r²SCAN gives Pb2In(PO4)(P2O7) (P21/c) a calculated band gap Eg of 4.8 eV.
HSE06 predicts that C8H12BrN3O3S (P21) has a calculated band gap Eg of 3.9 eV.
HSE06 predicts that AgAu₇Al₂ (#139) has a calculated band gap Eg of 0.0 eV.
HSE06 gives Al₂GeBr₈ (#12) a calculated band gap Eg of 4.2 eV.